Computed values

Crystal & Method & Remark & log10 of the rate constant of the forward reaction in s⁻¹ at 200 °C & log10 of the rate constant of the forward reaction in s⁻¹ at 300 °C & log10 of the rate constant of the forward reaction in s⁻¹ at 400 °C & log10(k$_{rev}$/s⁻¹) at 300 °C, per site at unit coverages \\
\hline
MoO$_{2}$I_ads → MoOI_ads + O_ads on silicon-terminated Mo$_{3}$Si(110) & harmonic transition-state theory on rev-vdW-DF2 & this method missed its lab check on barriers & 4.6 & 6.0 & 7.1 & 7.7 \\